Computed values

[SevenNet-l3i5 (machine-learned potential)] TiPdSi2 (space group Pmc21), -2.4% uniaxial strain along [001] (remark: doubtful: it relaxed to a cell whose proportions differ from the given one's by over 8%): strain energy = 1.872 meV per atom, uniaxial stress (+ tensile, − compressive) = -1.602 GPa
[MACE-MPA-0 (machine-learned potential)] cubic CoFeMn₂ (space group F4̄3m, no. 216), +2% biaxial strain in the (111) plane: strain energy = 7.749 meV per atom, mean in-plane stress (negative in compression) = 5.311 GPa
[SevenNet-l3i5 (machine-learned potential)] trigonal Ge₂Si (space group P3m1, no. 156), +3% biaxial strain in the (0001) plane: strain energy = 16.64 meV per atom, mean in-plane stress (negative in compression) = 3.755 GPa
[PBE] monoclinic Ge₃N₈SiSn₂ (space group C2, no. 5), +1.2% biaxial strain in the (001) plane: strain energy = 3.508 meV per atom, mean in-plane stress (negative in compression) = 3.881 GPa